Simulation summary

Calculations on a neutral Rh-on-Sc antisite in ScRhNiZn [F-43m] (32-atom cell) with r2SCAN yield a mean outward relaxation of the nearest neighbours around the defect of -0.040 Å and a largest displacement of a host atom of 0.051 Å.
Calculations on the Co_Gd⁰ defect in Gd3CoAlS7 [P63, no. 173] (24-atom cell) with PBEsol yield a mean outward relaxation of the nearest neighbours around the defect of -0.099 Å and a largest displacement of a host atom of 0.472 Å.
Calculations on a neutral Cu vacancy (site 2 of 2) in Au2Cu [P-62m] (27-atom cell) with r2SCAN yield a mean outward relaxation of the nearest neighbours around the defect of -0.011 Å and a largest displacement of a host atom of 0.105 Å.
With r²SCAN+D3(BJ), we obtain for a neutral S vacancy in TiPtSTe3 [P3m1] (24-atom cell) a mean outward relaxation of the nearest neighbours around the defect of 0.389 Å and a largest displacement of a host atom of 0.403 Å.
Calculations on the Vac_O⁰ defect (site 1 of 4) in V2TaNbO8 [Cmm2, no. 35] (24-atom cell) with r2SCAN yield a mean outward relaxation of the nearest neighbours around the defect of 0.095 Å and a largest displacement of a host atom of 0.224 Å.
Calculations on the V_Bi⁰ defect in CaBi2O6 [P-31m, no. 162] (27-atom cell) with r2SCAN yield a mean outward relaxation of the nearest neighbours around the defect of -0.306 Å and a largest displacement of a host atom of 0.943 Å.
Calculations on the V_Cd⁰ defect (site 1 of 2) in MgCd2Zn3S6 [P3m1, no. 156] (48-atom cell) with r2SCAN yield a mean outward relaxation of the nearest neighbours around the defect of -0.195 Å and a largest displacement of a host atom of 0.205 Å.
With r2SCAN, we obtain for a neutral Ag-on-Se antisite in Pd2AgSe4 [Fd-3m] (56-atom cell) a mean outward relaxation of the nearest neighbours around the defect of 0.144 Å and a largest displacement of a host atom of 0.516 Å.
With r2SCAN, we obtain for the V_K⁰ defect (6-fold site) in K3Mn2O8 [R-3m, no. 166] (26-atom cell) a mean outward relaxation of the nearest neighbours around the defect of 0.028 Å and a largest displacement of a host atom of 0.086 Å.
Calculations on a neutral Cu vacancy in Ni2CuIn [I-4m2] (32-atom cell) with r2SCAN yield a mean outward relaxation of the nearest neighbours around the defect of -0.004 Å and a largest displacement of a host atom of 0.231 Å.
With r2SCAN, we obtain for the Au_Al⁰ defect in Au2Al [I41/amd, no. 141] (30-atom cell) a mean outward relaxation of the nearest neighbours around the defect of 0.059 Å and a largest displacement of a host atom of 0.154 Å.
Calculations on the Na_Hg⁰ defect in NaHgF3 [R3c, no. 161] (40-atom cell) with r2SCAN yield a mean outward relaxation of the nearest neighbours around the defect of 0.001 Å and a largest displacement of a host atom of 0.241 Å.
With PBEsol, we obtain for the V_Fe⁰ defect in NbFeNiGa [F-43m, no. 216] (32-atom cell) (remark: doubtful) a mean outward relaxation of the nearest neighbours around the defect of -0.051 Å and a largest displacement of a host atom of 0.092 Å.
Calculations on a neutral Pt-on-Ni antisite (next to 4 Ni and 8 Pt) in MoPt4Ni3 [C2/m] (32-atom cell) with r2SCAN yield a mean outward relaxation of the nearest neighbours around the defect of 0.034 Å and a largest displacement of a host atom of 0.072 Å.
With r2SCAN, we obtain for the Pd_Au⁰ defect in Mg2PdAu4Zn [P4/mmm, no. 123] (32-atom cell) a mean outward relaxation of the nearest neighbours around the defect of -0.028 Å and a largest displacement of a host atom of 0.070 Å.
Calculations on the Mg_La⁰ defect in MgLa2TiO6 [C2/m, no. 12] (30-atom cell) with HSE06 yield a mean outward relaxation of the nearest neighbours around the defect of -0.286 Å and a largest displacement of a host atom of 0.373 Å.
Calculations on the V_Si⁰ defect (site 2 of 2) in SnGeSi2O8 [P2, no. 3] (24-atom cell) with HSE06 yield a mean outward relaxation of the nearest neighbours around the defect of 0.116 Å and a largest displacement of a host atom of 0.237 Å.
Calculations on a neutral La vacancy in SrLaCoH6 [F-43m] (36-atom cell) with PBEsol yield a mean outward relaxation of the nearest neighbours around the defect of 0.111 Å and a largest displacement of a host atom of 0.150 Å.
Calculations on the Zn_Te⁰ defect (site 3 of 3) in MgZn5S3Te3 [P3m1, no. 156] (36-atom cell) with r2SCAN yield a mean outward relaxation of the nearest neighbours around the defect of -0.104 Å and a largest displacement of a host atom of 0.154 Å.
With r2SCAN, we obtain for a neutral Au-on-Y antisite in Mg3Y3AuAgCu [P3] (27-atom cell) a mean outward relaxation of the nearest neighbours around the defect of -0.062 Å and a largest displacement of a host atom of 0.279 Å.
With r2SCAN, we obtain for a neutral In vacancy (site 4 of 4) in In4Al3P7 [R3m] (42-atom cell) a mean outward relaxation of the nearest neighbours around the defect of -0.203 Å and a largest displacement of a host atom of 0.306 Å.
Calculations on the V_Co⁰ defect in La7YCo3 [P3, no. 143] (33-atom cell) with PBEsol yield a mean outward relaxation of the nearest neighbours around the defect of -0.006 Å and a largest displacement of a host atom of 0.227 Å.
With r2SCAN, we obtain for the V_Ir⁰ defect in TiIrPt2 [P4/mmm, no. 123] (32-atom cell) a mean outward relaxation of the nearest neighbours around the defect of -0.017 Å and a largest displacement of a host atom of 0.074 Å.
With r2SCAN, we obtain for the V_Al⁰ defect in SrAlSi2 [P-3m1, no. 164] (32-atom cell) a mean outward relaxation of the nearest neighbours around the defect of -0.042 Å and a largest displacement of a host atom of 0.063 Å.
With PBEsol, we obtain for the V_Cu⁰ defect in SrCuTiH6 [F-43m, no. 216] (36-atom cell) a mean outward relaxation of the nearest neighbours around the defect of 0.087 Å and a largest displacement of a host atom of 0.150 Å.
With r²SCAN+D3(BJ), we obtain for the V_Ga⁰ defect (site 1 of 4) in Ga4TeS3 [P3m1, no. 156] (32-atom cell) a mean outward relaxation of the nearest neighbours around the defect of 0.087 Å and a largest displacement of a host atom of 0.691 Å.
With r2SCAN, we obtain for the V_Fe⁰ defect in FeMoO4 [F-43m, no. 216] (24-atom cell) a mean outward relaxation of the nearest neighbours around the defect of 0.129 Å and a largest displacement of a host atom of 0.129 Å.
With r2SCAN, we obtain for a neutral Ta-on-Li antisite in Na2LiTaS4 [P-42m] (32-atom cell) a mean outward relaxation of the nearest neighbours around the defect of -0.140 Å and a largest displacement of a host atom of 0.227 Å.
With HSE06+D3, we obtain for the S_Se⁰ defect (site 3 of 3) in Ga8Se3S5 [P3m1, no. 156] (48-atom cell) a mean outward relaxation of the nearest neighbours around the defect of -0.053 Å and a largest displacement of a host atom of 0.053 Å.
Calculations on the V_Mg⁰ defect (site 1 of 7) in Mg14NiSn [Amm2, no. 38] (32-atom cell) with r2SCAN yield a mean outward relaxation of the nearest neighbours around the defect of -0.030 Å and a largest displacement of a host atom of 0.058 Å.
Calculations on neutral antisite Au on the Te sublattice in AuCsSe2Te [C2/c] (30-atom supercell) with r2SCAN yield a mean outward relaxation of the nearest neighbours around the defect of 0.174 Å and a largest displacement of a host atom of 0.403 Å.
Calculations on the V_Te⁰ defect in Rb2KTeH [P4/mmm, no. 123] (40-atom cell) with r2SCAN yield a mean outward relaxation of the nearest neighbours around the defect of 0.068 Å and a largest displacement of a host atom of 0.157 Å.